First-principles data

Calculations on CH3C(CH)CH adsorbed on Mo(110) with rev-vdW-DF2 yield a closest C(ads)–Mo(surf) contact of 2.17 Å, a maximum C–H bond distance in the adsorbate of 1.13 Å and a longest C-C bond length in the adsorbate of 1.51 Å.